Simulation summary

- La<sub>3</sub>IrO<sub>6</sub> (#14): HSE heat of formation -2.73 eV per atom
- Al<sub>2</sub>GeO<sub>5</sub> (#62), (010) slab: r²SCAN E<sub>vac</sub> − E<sub>VBM</sub> 8.22 eV
- CaSn2Te3 (Immm): r²SCAN total magnetic moment per atom 0.00 Bohr magnetons per atom
- AlPoI (Pmn21), Be on Al's site: r2SCAN+rVV10 width of the acceptor-related luminescence band at room temperature 0.36 eV
- LiSr<sub>4</sub>AgAs<sub>2</sub>Te<sub>2</sub> (#59), (140) slab: r2SCAN+rVV10 surface energy per unit area 0.77 J/m^2
- schiavinatoite (NbBO<sub>4</sub>): HSE calculated VBM–CBM gap 4.24 eV
- BaGeAs2 (I-42d): r²SCAN bulk modulus K 44 GPa
- CeHfSi<sub>2</sub>O<sub>8</sub> (#119), (100) slab, on: anion: r²SCAN anion-site hydrogen adsorption energy ΔE<sub>ads</sub> -0.89 eV
- Mg<sub>3</sub>Nb<sub>6</sub>O<sub>11</sub> (#164), ion: Cu, by: interstitial, directions: 1: a search for hops corrected in HSE06 (with a learned potential, which alone relaxed some or all structures) (remark: here with no correction for the supercell's size) HSE06 migration barrier of interstitial Cu along the lowest-energy path 1.31 eV
- HfAuIn (#216): DFT-LDA total magnetic moment per atom 0.00 Bohr magnetons per atom
- CoScTe (F-43m): rev-vdW-DF2 volume 18.2 A^3/atom
- Sr<sub>4</sub>Sn<sub>2</sub>RuO<sub>10</sub> (#14): r²SCAN bulk modulus K 149 GPa
- Ba<sub>3</sub>SrO<sub>4</sub> (#221), (310) slab: r²SCAN surface energy per unit area 0.56 J/m^2
- NaMg<sub>2</sub>Nb<sub>3</sub>WRu (#129): r²SCAN heat of formation -0.09 eV per atom
- corundum-type cobalt sesquioxide, (10-14) slab, spin polarisation off: r2SCAN+U surface energy per unit area 2.73 J/m^2
- Zr<sub>5</sub>Ge<sub>4</sub> (#62): r²SCAN calculated density 7.11 g cm⁻³, E<sub>coh</sub> 5.81 eV per atom, density of states at the Fermi level 0.403 per eV per atom
- LiCu<sub>2</sub>B<sub>3</sub>S<sub>6</sub> (#122): r2SCAN+rVV10 heat of formation -0.61 eV per atom
- As4Au2La2Tb (C2/m, #12): r²SCAN heat of formation -1.20 eV per atom
- Au<sub>2</sub>SiO<sub>3</sub> (#15), (101) slab: r²SCAN surface energy per unit area 0.65 J/m^2
- CaRhPd<sub>6</sub> (#194): r²SCAN bulk modulus K 152 GPa
- Ga<sub>3</sub>Zr<sub>8</sub>Si<sub>5</sub>Te<sub>8</sub> (#115): r²SCAN total magnetic moment per atom 0.00 Bohr magnetons per atom
- BaGeK2Te4 (P-421c, #114): HSE calculated minimum direct energy gap 1.40 eV, calculated energy gap including spin-orbit interaction 1.29 eV
- Ir<sub>2</sub>(SO<sub>4</sub>)<sub>3</sub> (iridium(III) sulfate) (#230): HSE volume 11.8 A^3/atom
- Bi<sub>3</sub>Sb<sub>2</sub>Te<sub>2</sub> (#12): r2SCAN+rVV10 calculated density 7.68 g cm⁻³, signed distance to the hull of all other phases (positive above) 100 meV/atom, E<sub>coh</sub> 2.64 eV per atom, density of states at the Fermi level 0.25 per eV per atom
- Al2AsP (I-42d): r2SCAN+rVV10 calculated density 3.08 g cm⁻³, signed distance to the hull of all other phases (positive above) 3 meV/atom, E<sub>coh</sub> 4.19 eV per atom
- Ba2As7I (P213): HSE calculated VBM–CBM gap 2.27 eV
- Ni<sub>16</sub>Ag<sub>3</sub>Cd<sub>3</sub>As<sub>7</sub> (#160): r²SCAN calculated density 9.35 g cm⁻³, E<sub>coh</sub> 3.83 eV per atom, density of states at the Fermi level 0.345 per eV per atom
- La7YBi7IO32 (P1), element: Bi: r²SCAN avg. screening shift (Bi 4f7/2) 1.02 eV
- BaRh2SiAs (Cmcm): r²SCAN volume 21.2 A^3/atom
- TeS (#154): r2SCAN+rVV10 heat of formation 0.05 eV per atom
- Y<sub>2</sub>AlSi (#38): r²SCAN rigidity modulus 57 GPa, Young's modulus 138 GPa
- Y5Cu4Sb3 (P-3m1), compare: mixture: PBEsol against the same mixture relaxed again formation energy with respect to competing phases (PBEsol) 51 meV/atom